First-principles data

Task: estimate the r²SCAN+rVV10 result for orthorhombic antipolar ZrO2 (space group No. 61, Pbca) containing uncompensated oxygen vacancies on 3.12% of the O sublattice (in-plane lattice fixed to that of the (111)-oriented polar phase under 0% biaxial strain, own lowest-energy orientation, Zr32O62 supercell).
Answer: effective coordination number of Zr 6.6, mean bond length of Zr 2.148 Å, effective coordination number of O 3.4 and mean bond length of O 2.146 Å

Q: What does r²SCAN+rVV10 give for a perovskite-type CaTiO3/CaZrO3 superlattice with (110) interfaces (fully relaxed P21/c cell, repeat of 1 + 1 cation layers) (remark: not checked against measurements)?
A: The effective coordination number of Zr is 6, the largest displacement of Zr from its ideal site is 0.03 Å, the mean bond length of Ti is 1.932 Å, the shortest bond of Ti is 1.812 Å, the effective coordination number of Ti is 5.1 and the largest displacement of Ti from its ideal site is 0.14 Å.